Simulation summary

compound; space group; method; remark; conduction-band effective mass [mₑ]
TiMnRhSn; #216; SCAN; doubtful: the gap is so narrow that the bands may be inverted; 1.79
Na₄BaP₂; #166; r2SCAN; -; 0.18
Na₂H₂SSe; #6; PBEsol; -; 0.30
Zn₂Ge₂P₂SbAs; #1; mTASK; doubtful; 0.20